First-principles data

Compound, Space group, System, Functional, Remark, Formation energy E_f [eV]
trigonal ordered Sn0.25Si0.75C, P3m1, "point defect V_Si^× (site 2 of 3), -1.5% biaxial epitaxial strain on (0001) (ordered-phase indexing), 32-atom simulation cell, elemental phases as reference", PBEsol, -, 7.38
SnSi5C6, P3m1, "neutral C-on-Si antisite (site 3 of 5), 48-atom cell, from the pure elements", PBE+D3, doubtful: it includes the strain energy of another functional's geometry, 4.44
tetragonal ordered Hf0.75Zr0.25O2, I-42m, "point defect V_O^× (next to 2 Hf), 24-atom host supercell, chemical potentials taken from the elemental phases", PBEsol, doubtful, 6.26
tetragonal ordered Hf0.5Zr0.5SiO4, I-4m2, "point defect V_Si^× (site 1 of 2), 36-atom host supercell, chemical potentials taken from the elemental phases", LDA, doubtful: it includes the strain energy of another functional's geometry, 15.66
YCI, -, "point defect V_I^× in a sheet, 24-atom host supercell, chemical potentials taken from the elemental phases", PBE, doubtful: it includes the strain energy of another functional's geometry, 2.62
cubic V6HgGe, Pm-3, "point defect Ge_Hg^×, 32-atom host supercell, chemical potentials taken from the elemental phases", vdW-DF2, doubtful: it includes the strain energy of another functional's geometry, -2.77
zinc-blende BeSe, F-43m, "point defect H_i^×, Be-rich environment, 54 atoms per supercell", LDA, doubtful: it includes the strain energy of another functional's geometry, 2.30
InGaAl2O6, R3, "neutral Al-on-In antisite, 40-atom cell, from the pure elements", RPBE, doubtful: it includes the strain energy of another functional's geometry, -3.75
monoclinic GaB6As, C2, "point defect As_i^×, 32-atom host supercell, chemical potentials taken from the elemental phases", r2SCAN, -, 2.15
rhombohedral ZrTaC2, R-3m, "point defect V_C^×, 28-atom host supercell, chemical potentials taken from the elemental phases", PET-MAD-S 1.6 (machine-learned potential), -, 1.22
cubic NaCu2, Fd-3m, "point defect V_Cu^×, Cu-rich environment, 48 atoms per supercell", optB88-vdW, doubtful: it includes the strain energy of another functional's geometry, 0.78
tetragonal Th2Cu, I4/mcm, "point defect Cu_Th^×, Th-rich environment, 24 atoms per supercell", PET-OMat-S (machine-learned potential), -, 1.26